Computed values

HgMg2Se8Zn5 (P3m1, No. 156) was studied in PBEsol+D3(BJ), where its volume per atom equals 23.9 Å³ per atom.
Within DFT-r2SCAN, LaN2 (C2/c) is found to have a density of states within about 0.2 eV of the Fermi energy of 0.497 states/eV per atom, a ħω_p (directional average) of 4.923 eV and an orientation-averaged ρλ product of 11.16 10⁻¹⁶ Ω m².
Within DFT-HSE06, MgYAgAu (I4/mmm) is found to have a bulk modulus of 72 GPa.
Within DFT-HSE06, BiNbO4 (Cmc21) (+2.25% uniaxial strain along [010]) is found to have a calculated band gap of 3.69 eV. As measured, unstrained BiNbO4 (phase not stated) has a band gap of 3.5 eV.